palladium(II) fluorosulfate (P-3, #147) by r2SCAN+rVV10 -> μ_0M 0.16 T
F5NpRb (C2/c, #15) by r2SCAN -> E above hull 72 meV/atom, cohesion energy 5.06 eV per atom, mass density 4.06 g cm⁻³, energy of formation including the spin-orbit interaction -3.702 eV per atom
Sc4MgAg (P4/mmm) by r2SCAN -> d ln μ/d ln V of the magnetic moment μ -0.29, inverse volume compressibility 59.0 GPa
Sc3PdCu2In3 (P-62m) by r2SCAN -> compression modulus 97 GPa
Ac3S8Tl4Y (R-3m, #166) by r2SCAN+rVV10 -> average volume of thallium atoms by Bader partitioning 31.9 Å^3, average volume of yttrium atoms by Bader partitioning 15.3 Å^3, average volume of actinium atoms by Bader partitioning 24.7 Å^3, average volume of sulfur atoms by Bader partitioning 32.1 Å^3
AgF6RbTi (P312, #149) by r2SCAN -> average Rb Bader charge 0.94 e, average Ag Bader charge 0.81 e, average Ti Bader charge 2.54 e, average F Bader charge -0.72 e
Cl5Gd4N (C2/m, #12) by r2SCAN -> d_NN(Gd–N) 2.36 Å, d_NN(Gd–Cl) 2.74 Å
CuH4NSe4W (P1, #1) by r2SCAN+rVV10 -> average volume of nitrogen atoms by Bader partitioning 15.6 Å^3, average volume of hydrogen atoms by Bader partitioning 3.3 Å^3, average volume of copper atoms by Bader partitioning 14.1 Å^3, average volume of tungsten atoms by Bader partitioning 16.4 Å^3, average volume of selenium atoms by Bader partitioning 32.8 Å^3
K2Po2Zn (Ibam, #72) by r2SCAN+rVV10 -> valence-band separation E_v1 − E_v2 0.00 eV
Al3Ca8Fe5O20 (P1, #1) by r2SCAN+U -> d_NN(Fe–O) 1.85 Å, d_NN(Al–O) 1.86 Å, d_NN(Ca–O) 2.32 Å
Cu2LaSbSn (P4/nmm, #129) by r2SCAN -> 5s-projected electron count per Sn site in the occupied bands 1.4, E_F-referenced center of mass of the occupied Sn 5s partial DOS -7.71 eV, 5p-projected electron count per Sn site in the occupied bands 2.9, E_F-referenced center of mass of the occupied Sn 5p partial DOS -3.38 eV, 5s-projected electron count per Sb site in the occupied bands 1.5, E_F-referenced center of mass of the occupied Sb 5s partial DOS -10.34 eV
Mg2Pd5Bi (I4/mmm) by r2SCAN -> absorption cross section per unit volume of a small sphere in water from 400 to 700 nm 19 μm²/μm³, absorption cross section per unit volume of a small sphere in water from 700 to 1350 nm 4.9 μm²/μm³
CaZnGe (P-6m2) by r2SCAN -> compression modulus 56 GPa
CaC2O4N4H6 (P21/c) by r2SCAN+rVV10 -> valence-band separation E_v1 − E_v2 0.06 eV
Ac2S2Te (P-3m1, #164) by r2SCAN+rVV10 -> calculated minimum direct band gap with spin-orbit coupling 2.74 eV
Hf2InP (R-3m) by r2SCAN -> average Hf Bader charge 1.46 e, average In Bader charge -0.96 e, average P Bader charge -1.97 e
Pd2CuGa (Fm-3m) by r2SCAN -> reflectivity at 450 nm 44 %, reflectivity at 550 nm 55 %, reflectivity at 633 nm 60 %, reflectivity at 650 nm 61 %
Sc2Ni2Ag (P4/mbm) by r2SCAN -> Sc 3d contribution to N(E_F) in states per eV per Sc atom 0.92, Ni 3d contribution to N(E_F) in states per eV per Ni atom 0.37, Ag 4d contribution to N(E_F) in states per eV per Ag atom 0.047
C20H44Li2N4 (P-1, #2) by r2SCAN+rVV10 -> C24 3.1 GPa, C25 1.3 GPa, C26 -1.6 GPa, C34 0.8 GPa, C35 -2.0 GPa, C36 -0.7 GPa
Ti3W (Fm-3m, #225) by r2SCAN -> wavelength of the dip in R(λ) 520 nm, reflectance at the local minimum of the reflection spectrum 45 %
Li3Sc3TiS8 (R-3m) by r2SCAN -> mean atomic volume 18.7 Å³ per atom
Cl8In2RbTa (P2/m, #10) by r2SCAN+rVV10 -> electron effective mass m* 1.70 m₀
Ba2P4Rb4Sn (Cc, #9) by r2SCAN+rVV10 -> average Rb Bader charge 0.72 e, average Ba Bader charge 1.33 e, average Sn Bader charge 0.80 e, average P Bader charge -1.58 e
CuMg3Zn8 (R3m, #160) by r2SCAN -> average volume of magnesium atoms by Bader partitioning 6.4 Å^3, average volume of copper atoms by Bader partitioning 17.3 Å^3, average volume of zinc atoms by Bader partitioning 18.4 Å^3